Calculated properties

crystal  system  theory  remark  result
Ga-Zn-O in the amorphous phase (Ga:Zn at. ratio 1:5)  O atom (neighbours Ga at 1.85 Å (which has 4 O), Zn at 1.94 Å (4 O), Zn at 1.99 Å (4 O); 2.36 Å from the defect) at an O vacancy (charge +2; the missing O was bonded to 1 Ga and 2 Zn; nearest metals Zn at 2.0 Å, Zn at 2.7 Å, Ga at 2.7 Å, Zn at 2.8 Å and Zn at 3.0 Å)  HSE06 on r²SCAN geometries  such values missed their lab check; a learned potential made the glass; includes a lasting rearrangement of the glass  ¹⁷O quadrupolar coupling constant C_Q 5.62 MHz; electric field gradient asymmetry parameter 0.47
am-Ga2O3  O atom (bonded to 3 Ga; 3.44 Å from the defect) at an O vacancy (charge 0; the missing O was bonded to 3 Ga; nearest metals Ga at 1.6 Å, Ga at 1.8 Å, Ga at 2.1 Å, Ga at 3.1 Å and Ga at 3.3 Å)  LAK on r²SCAN geometries  such values missed their lab check; a learned potential made the glass  ¹⁷O quadrupolar coupling constant C_Q 5.75 MHz
amorphous InGaZnO4 (cooled at 3 K/ps)  O atom (bonded to 1 In and 2 Ga; 2.99 Å from the defect) at an O vacancy holding one H (charge -1; as H on metal; the missing O was bonded to 2 Ga and 2 Zn; nearest metals Ga at 1.6 Å, Zn at 1.7 Å, Zn at 2.0 Å, Ga at 2.5 Å and Zn at 3.4 Å)  HSE06 on r²SCAN geometries  such values missed their lab check; a learned potential made the glass; it may ionize in a larger cell; metals trap two of the electrons, and in HSE06 such forms are almost never as stable as charge +1  ¹⁷O quadrupolar coupling constant C_Q 5.28 MHz
Ga-Zn-O in the amorphous phase (Ga:Zn at. ratio 1:1)  O atom (bonded to 1 Ga and 2 Zn; 2.98 Å from the defect) at interstitial H (charge -1; as H on metal; nearest metals Zn at 1.7 Å, Zn at 1.7 Å, Zn at 2.8 Å, Zn at 3.1 Å and Ga at 3.2 Å)  r2SCAN meta-GGA  such values missed their lab check; a learned potential made the glass; usually not the lowest form at this charge; the sign means little, as η is near 1  ¹⁷O quadrupolar coupling constant C_Q 4.42 MHz; electric field gradient asymmetry parameter 0.97
amorphous 1:4:1 indium-gallium-zinc oxide  O atom (bonded to 1 In, 2 Ga and 1 Zn; 2.91 Å from the defect) at interstitial H (charge -1; as H on metal; nearest metals Ga at 1.6 Å, Zn at 2.4 Å, Ga at 2.8 Å, Zn at 2.9 Å and Ga at 3.0 Å)  HSE06 on r²SCAN geometries  such values missed their lab check; a learned potential made the glass; usually not the lowest form at this charge  ¹⁷O quadrupolar coupling constant C_Q 3.60 MHz
amorphous 2:1:3 indium-gallium-zinc oxide  O atom (bonded to 2 In and 1 Ga; 3.80 Å from the defect) at interstitial H (charge -1; as a hydroxyl; nearest metals Zn at 2.4 Å, Ga at 2.5 Å, Ga at 2.5 Å, Ga at 2.6 Å and Zn at 3.3 Å)  LAK on r²SCAN geometries  such values missed their lab check; a learned potential made the glass; metals trap two of the electrons, and in HSE06 such forms are almost never as stable as charge +1; includes a lasting rearrangement of the glass  ¹⁷O quadrupolar coupling constant C_Q 4.80 MHz
In-Ga-O in the amorphous phase (In:Ga at. ratio 1:5)  O atom (bonded to 4 Ga at 1.90 to 2.08 Å), defect-free, quenched sample 7  r²SCAN with semicore states  such values missed their lab check; a learned potential made the glass  ¹⁷O quadrupolar coupling constant C_Q 2.30 MHz
Ga-Zn-O in the amorphous phase (Ga:Zn at. ratio 5:1)  O atom (bonded to 3 Ga; to 4 Ga without the defect; 2.95 Å from the defect) at an O vacancy (charge +2; the missing O was bonded to 3 Ga; nearest metals Ga at 2.3 Å, Ga at 2.3 Å, Ga at 2.9 Å, Ga at 3.0 Å and Zn at 3.3 Å)  HSE06 on r²SCAN geometries  such values missed their lab check; a learned potential made the glass; includes a lasting rearrangement of the glass  ¹⁷O quadrupolar coupling constant C_Q 5.67 MHz
amorphous In-Zn oxide (In:Zn = 1:5)  O atom (bonded to 1 In and 2 Zn; 2.82 Å from the defect) at interstitial H (charge -1; as H on metal; nearest metals Zn at 1.7 Å, Zn at 1.7 Å, Zn at 2.1 Å, Zn at 2.6 Å and In at 3.1 Å)  LAK on r²SCAN geometries  such values missed their lab check; a learned potential made the glass; usually not the lowest form at this charge  ¹⁷O quadrupolar coupling constant C_Q -2.90 MHz
In-Zn-O in the amorphous phase (In:Zn at. ratio 2:1)  O atom (bonded to 2 In and 1 Zn; to 3 In and 1 Zn without the defect; 1.60 Å from the defect) at an O vacancy (charge +2; the missing O was bonded to 3 In and 1 Zn; nearest metals In at 2.3 Å, In at 2.5 Å, In at 2.6 Å, In at 2.8 Å and Zn at 2.9 Å)  LAK on r²SCAN geometries  such values missed their lab check; a learned potential made the glass; includes a lasting rearrangement of the glass  ¹⁷O quadrupolar coupling constant C_Q -4.46 MHz
amorphous In-Ga-Zn oxide (In:Ga:Zn = 1:3:2)  O atom (bonded to 3 Ga; 2.80 Å from the defect) at an O vacancy (charge 0; the missing O was bonded to 2 Ga and 1 Zn; nearest metals Ga at 1.7 Å, Ga at 1.7 Å, Zn at 2.8 Å, Ga at 3.2 Å and Ga at 3.3 Å)  HSE06 on r²SCAN geometries  such values missed their lab check; a learned potential made the glass  ¹⁷O quadrupolar coupling constant C_Q 6.04 MHz
amorphous In-Zn oxide (In:Zn = 5:1)  O atom (bonded to 4 In; 3.15 Å from the defect) at interstitial H (charge -1; as H on metal; nearest metals In at 1.8 Å, In at 2.3 Å, In at 2.4 Å, In at 3.6 Å and In at 3.7 Å)  LAK on r²SCAN geometries  such values missed their lab check; a learned potential made the glass; usually not the lowest form at this charge; includes a lasting rearrangement of the glass  ¹⁷O quadrupolar coupling constant C_Q 0.99 MHz
In-Ga-O in the amorphous phase (In:Ga at. ratio 3:1)  O atom (bonded to 4 In; 3.53 Å from the defect) at an O vacancy (charge +2; the missing O was bonded to 2 In and 1 Ga; nearest metals Ga at 2.3 Å, In at 2.5 Å, In at 2.5 Å, Ga at 2.6 Å and In at 2.9 Å)  HSE06 on r²SCAN geometries  such values missed their lab check; a learned potential made the glass  ¹⁷O quadrupolar coupling constant C_Q 3.26 MHz
amorphous 3:2:1 indium-gallium-zinc oxide  O atom (bonded to 2 In, 1 Ga and 1 Zn at 2.07 to 2.16 Å), defect-free, quenched sample 3  r²SCAN with semicore states  such values missed their lab check; a learned potential made the glass  ¹⁷O quadrupolar coupling constant C_Q 2.59 MHz
amorphous Ga-Zn oxide (Ga:Zn = 1:2)  O atom (bonded to 4 Zn; 3.89 Å from the defect) at interstitial H (charge -1; as H on metal; nearest metals Zn at 1.6 Å, Zn at 2.0 Å, Zn at 2.7 Å, Zn at 2.9 Å and Zn at 3.0 Å)  r2SCAN meta-GGA  such values missed their lab check; a learned potential made the glass; usually not the lowest form at this charge; includes a lasting rearrangement of the glass  ¹⁷O quadrupolar coupling constant C_Q 1.16 MHz; electric field gradient asymmetry parameter 0.54
In-Ga-O in the amorphous phase (In:Ga at. ratio 2:1)  O atom (bonded to 4 In at 2.09 to 2.30 Å), defect-free, quenched sample 6  LAK on r²SCAN geometries  such values missed their lab check; a learned potential made the glass  ¹⁷O quadrupolar coupling constant C_Q 2.84 MHz
In-Ga-O in the amorphous phase (In:Ga at. ratio 1:1)  O atom (bonded to 1 In and 2 Ga; 3.13 Å from the defect) at an O vacancy (charge 0; the missing O was bonded to 1 In and 2 Ga; nearest metals In at 1.5 Å, Ga at 1.8 Å, Ga at 2.5 Å, Ga at 3.0 Å and Ga at 3.6 Å)  LAK on r²SCAN geometries  such values missed their lab check; a learned potential made the glass  ¹⁷O quadrupolar coupling constant C_Q 4.08 MHz
amorphous 3:1:1 indium-gallium-zinc oxide  O atom (bonded to 3 In; 3.43 Å from the defect) at interstitial H (charge -1; as a hydroxyl; nearest metals In at 2.4 Å, In at 2.7 Å, In at 2.7 Å, In at 3.0 Å and Ga at 3.2 Å)  LAK on r²SCAN geometries  such values missed their lab check; a learned potential made the glass; the structure isn't a minimum in HSE06; it may ionize in a larger cell; metals trap two of the electrons, and in HSE06 such forms are almost never as stable as charge +1  ¹⁷O quadrupolar coupling constant C_Q 3.33 MHz
amorphous 1:2:1 indium-gallium-zinc oxide  O atom (bonded to 3 In and 1 Ga; 3.41 Å from the defect) at an O vacancy (charge +2; the missing O was bonded to 1 In and 2 Zn; nearest metals Zn at 2.0 Å, In at 2.0 Å, Zn at 2.1 Å, Ga at 3.5 Å and In at 3.7 Å)  r2SCAN meta-GGA  such values missed their lab check; a learned potential made the glass; includes a lasting rearrangement of the glass; the sign means little, as η is near 1  ¹⁷O quadrupolar coupling constant C_Q 2.20 MHz; electric field gradient asymmetry parameter 1
amorphous 2:3:1 indium-gallium-zinc oxide  O atom (bonded to 2 In and 2 Ga; 2.60 Å from the defect) at an O vacancy with one H 5.5 Å away (charge +1; as H on metal; the missing O was bonded to 1 In and 2 Ga; the metals nearest to the vacant site are Ga at 1.8 Å, Ga at 2.1 Å, In at 2.3 Å, Ga at 2.8 Å and Ga at 3.3 Å)  r2SCAN meta-GGA  such values missed their lab check; a learned potential made the glass; the sign means little, as η is near 1  ¹⁷O quadrupolar coupling constant C_Q 3.59 MHz; electric field gradient asymmetry parameter 0.93
In-Ga-O in the amorphous phase (In:Ga at. ratio 1:2)  O atom (bonded to 3 Ga; 1.91 Å from the defect) at an O vacancy (charge +2; the missing O was bonded to 1 In and 2 Ga; nearest metals Ga at 2.1 Å, Ga at 2.2 Å, In at 2.9 Å, In at 3.3 Å and Ga at 3.4 Å)  r2SCAN meta-GGA  such values missed their lab check; a learned potential made the glass  ¹⁷O quadrupolar coupling constant C_Q -3.33 MHz; electric field gradient asymmetry parameter 0.86
amorphous 4:2:3 indium-gallium-zinc oxide  O atom (bonded to 3 In and 1 Ga; 2.76 Å from the defect) at an O vacancy with one H 3.5 Å away (charge -1; as H on metal; the missing O was bonded to 3 In and 1 Zn; the metals nearest to the vacant site are In at 1.9 Å, In at 2.2 Å, In at 2.2 Å, In at 2.4 Å and Zn at 2.9 Å)  r2SCAN meta-GGA  such values missed their lab check; a learned potential made the glass; it may ionize in a larger cell; metals trap two of the electrons, and in HSE06 such forms are almost never as stable as charge +1  ¹⁷O quadrupolar coupling constant C_Q 2.05 MHz; electric field gradient asymmetry parameter 0.56
amorphous 1:3:6 indium-gallium-zinc oxide  O atom (bonded to 1 In, 1 Ga and 2 Zn; 2.94 Å from the defect) at interstitial H (charge +1; as a hydroxyl; nearest metals Zn at 2.3 Å, Zn at 2.4 Å, Ga at 2.5 Å, Zn at 2.6 Å and Ga at 2.7 Å)  r2SCAN meta-GGA  such values missed their lab check; a learned potential made the glass; the sign means little, as η is near 1  ¹⁷O quadrupolar coupling constant C_Q -2.78 MHz; electric field gradient asymmetry parameter 0.93
amorphous In-Ga-Zn oxide (In:Ga:Zn = 4:1:1)  O atom (bonded to 2 In and 1 Zn; 3.20 Å from the defect) at interstitial H (charge +1; as a hydroxyl; nearest metals In at 2.7 Å, Zn at 2.7 Å, Zn at 2.8 Å, In at 2.8 Å and In at 2.9 Å)  r2SCAN meta-GGA  such values missed their lab check; a learned potential made the glass  ¹⁷O quadrupolar coupling constant C_Q 4.34 MHz; electric field gradient asymmetry parameter 0.08
In-Zn-O in the amorphous phase (In:Zn at. ratio 1:1)  O atom (neighbours Zn at 1.98 Å (which has 4 O), Zn at 1.98 Å (3 O), Zn at 2.08 Å (6 O), In at 2.23 Å (6 O); 2.5 Å from the defect) at an O vacancy holding one H (charge -1; as H on metal; the missing O was bonded to 1 In and 3 Zn; nearest metals Zn at 2.2 Å, Zn at 2.2 Å, Zn at 2.2 Å, In at 2.3 Å and Zn at 2.7 Å)  LAK on r²SCAN geometries  such values missed their lab check; a learned potential made the glass; it may ionize in a larger cell; metals trap two of the electrons, and in HSE06 such forms are almost never as stable as charge +1  ¹⁷O quadrupolar coupling constant C_Q 2.76 MHz; electric field gradient asymmetry parameter 0.70
Ga-Zn-O in the amorphous phase (Ga:Zn at. ratio 2:1)  O atom (bonded to 2 Ga and 1 Zn; 3.08 Å from the defect) at an O vacancy (charge 0; the missing O was bonded to 3 Ga; nearest metals Ga at 1.5 Å, Ga at 1.9 Å, Ga at 2.2 Å, Ga at 3.1 Å and Zn at 3.4 Å)  LAK on r²SCAN geometries  such values missed their lab check; a learned potential made the glass; includes a lasting rearrangement of the glass  ¹⁷O quadrupolar coupling constant C_Q 4.98 MHz
In-Zn-O in the amorphous phase (In:Zn at. ratio 1:2)  O atom (bonded to 2 In and 2 Zn; 2.93 Å from the defect) at an O vacancy (charge +2; the missing O was bonded to 1 In and 3 Zn; nearest metals Zn at 2.1 Å, Zn at 2.3 Å, In at 2.6 Å, Zn at 2.9 Å and Zn at 2.9 Å)  LAK on r²SCAN geometries  such values missed their lab check; a learned potential made the glass  ¹⁷O quadrupolar coupling constant C_Q -2.97 MHz
amorphous In-Ga-Zn oxide (In:Ga:Zn = 1:1:2)  O atom (bonded to 1 In and 2 Ga; to 1 In, 1 Ga and 1 Zn without the defect; 3.06 Å from the defect) at interstitial H (charge -1; as a hydroxyl; nearest metals Zn at 2.4 Å, Zn at 2.4 Å, Zn at 2.5 Å, Zn at 2.8 Å and In at 2.9 Å)  LAK on r²SCAN geometries  such values missed their lab check; a learned potential made the glass; it may ionize in a larger cell; metals trap two of the electrons, and in HSE06 such forms are almost never as stable as charge +1; includes a lasting rearrangement of the glass  ¹⁷O quadrupolar coupling constant C_Q 4.44 MHz
amorphous 2:1:2 indium-gallium-zinc oxide  O atom (bonded to 1 Ga and 2 Zn; 2.98 Å from the defect) at interstitial H (charge -1; as H on metal; nearest metals Ga at 1.7 Å, In at 1.8 Å, Zn at 3.0 Å, In at 3.0 Å and Zn at 3.1 Å)  r2SCAN meta-GGA  such values missed their lab check; a learned potential made the glass; usually not the lowest form at this charge; includes a lasting rearrangement of the glass  ¹⁷O quadrupolar coupling constant C_Q 2.63 MHz; electric field gradient asymmetry parameter 0.39
amorphous 5:1:6 indium-gallium-zinc oxide  O atom (bonded to 3 In and 1 Ga; 3.58 Å from the defect) at interstitial H (charge +1; as a hydroxyl; nearest metals In at 2.6 Å, Zn at 2.7 Å, In at 2.8 Å, In at 2.8 Å and Ga at 2.9 Å)  LAK on r²SCAN geometries  such values missed their lab check; a learned potential made the glass  ¹⁷O quadrupolar coupling constant C_Q 3.26 MHz
In-Zn-O in the amorphous phase (In:Zn at. ratio 1:3)  O atom (bonded to 3 In; 2.84 Å from the defect) at an O vacancy (charge 0; the missing O was bonded to 1 In and 3 Zn; nearest metals In at 1.7 Å, Zn at 1.8 Å, Zn at 2.1 Å, Zn at 2.5 Å and In at 3.3 Å)  LAK on r²SCAN geometries  such values missed their lab check; a learned potential made the glass; it may ionize in a larger cell  ¹⁷O quadrupolar coupling constant C_Q 3.96 MHz
am-In2O3  O atom (bonded to 3 In; 3.55 Å from the defect) at interstitial H (charge +1; as a hydroxyl; nearest metals In at 2.6 Å, In at 2.7 Å, In at 3.1 Å, In at 3.3 Å and In at 3.4 Å)  r2SCAN meta-GGA  such values missed their lab check; a learned potential made the glass; includes a lasting rearrangement of the glass  ¹⁷O quadrupolar coupling constant C_Q 6.08 MHz; electric field gradient asymmetry parameter 0.29